First-principles data

| compound | space group | functional | formation energy [eV/atom] |
|---|---|---|---|
| Mg<sub>4</sub>FeO<sub>5</sub> | P-1 | r2SCAN+U | -2.72 |